DFT results

formula & method & remark & result \\
\hline
amorphous Tb0.8Si0.2O1.6 on GaN & dielectric-dependent PBE0 & a learned potential made the glass; 4f levels left out & calculated Eg,ins 6.041 eV \\
R-3m KPrS2(10-11) on Cc Cu2SiSe3(010) & r²SCAN+rVV10 & - & ideal work of separation 0.40 J m⁻²; shortest interatomic distance across the interface 2.14 Å; interface dipole -1.36 eV \\
a-Al0.8Si0.2O0.36N0.83/GaN & r²SCAN with hybrid band edges & a learned potential made the glass; this method failed a lab check: barrier for electrons & conduction band offset (barrier for electrons) 1.804 eV \\
tetragonal MgF2(110)/trigonal AgScSe2(10-10) stack & r²SCAN+rVV10 & - & ideal work of separation 0.96 J m⁻²; shortest interatomic distance across the interface 2.22 Å; interface dipole -0.18 eV \\